Calculated properties

With ωB97M-V//ωB97X-D3(BJ), we obtain for the gas-phase dissociative ionization e⁻ + SiCpH → SiCp + H⁺ + 2 e⁻ (remark: not checked against measurements) a thermochemical reaction threshold ΔE(0 K) of 16.60 eV. With r²SCAN, we obtain for an In atom (bonded to 5 O; 3.96 Å from the defect) at interstitial H (charge -1; as H on metal; nearest metals In at 1.7 Å, In at 2.1 Å, In at 3.1 Å, Ga at 3.2 Å and Ga at 3.4 Å) in a-InGaZnO (In:Ga:Zn = 4:1:1) (remark: such values missed their lab check, which had only other elements; a learned potential made the glass; usually not the lowest form at this charge) a C_Q (e²qQ/h) of ¹¹⁵In of -224 MHz and an EFG tensor asymmetry of 0.48. With r2SCAN+rVV10 on rescaled rev-vdW-DF2 geometries, we obtain for Sn in place of one Al atom 4.7 Å below the Al-terminated θ-CuAl2(001) surface (remark: the same calculation in rev-vdW-DF2 missed its lab check on pure metals) a formation energy of substitutional Sn on the Al site (relative to bulk solid α-Sn and Al) of 0.90 eV. Calculations on the surface reaction CH2CH* + O* ⟶ C2H2* + OH* on the Co(0001) slab with optB88-vdW//rev-vdW-DF2 (remark: the same calculation in rev-vdW-DF2 missed its lab check) yield a barrier height from the separately adsorbed reactants of 0.97 eV. With RPBE//rev-vdW-DF2, we obtain for the reaction Co(tmeda)Cl2* + SiH3* → Co(tmeda)Cl* + SiH3Cl* on Co/Si-terminated CoSi(100) (tmeda: tetramethylethylenediamine) (remark: this method puts whole depositions too far uphill) a reaction energy with each species adsorbed separately of 0.11 eV. With a mean-field microkinetic model on RPBE//rev-vdW-DF2 (worse than guessing on published processes), we obtain for an AB-type thermal ALD process for RuAl (A = Ru(CO)5, B = AlH3(N(CH3)3)) on RuAl(100) with Al termination (doses: 10 Pa for 2 s then 100 Pa for 10 s, with 5 s purges) (remark: this model missed its lab check; growth from the precursor alone may be false; the model has no sink for the precursor's carbon, so any that stays limits growth; some by-products' volatility is assumed; the cycles deposit an excess of the co-reactant's metal, with solid Al2O3 favoured; the co-reactant alone keeps depositing its own metal) a net Al growth per cycle at 200 °C of 6.7 atoms/nm², a net Ru growth per cycle at 200 °C of 0.00 atoms/nm², a net Al growth per cycle at 300 °C of 1400 atoms/nm² and a net Ru growth per cycle at 300 °C of 0.00 atoms/nm². With optB88-vdW//rev-vdW-DF2, we obtain for CHCCHO* → CHCCH* + O* on Cu(111) (remark: the same calculation in rev-vdW-DF2 missed its lab check) a forward activation barrier from the adsorbed reactant of 1.70 eV and an apparent activation energy relative to the gas-phase reactant of 0.03 eV. With rev-vdW-DF2, we obtain for gaseous RhC22H38N4, the monomer of Rh2(C11H19N2)4 (C11H19N2 has SMILES CC(C)(C)c1cc(C(C)(C)C)[n-]n1) (from the crystal with space group C2/c, 2 formula units per primitive cell) a dipole moment of 0.03 D and a lowest harmonic frequency ω_min of 4 cm⁻¹.